Computed values

With LDA, we obtain for Mg2ScSn (P4/mmm) a volume of 20.7 Å^3/atom.